Simulation summary

η-W₃Ni₃C by r2SCAN => ⟨V_Bader⟩(W) 13.5 Å³, ⟨V_Bader⟩(Ni) 10.9 Å³, ⟨V_Bader⟩(C) 10.0 Å³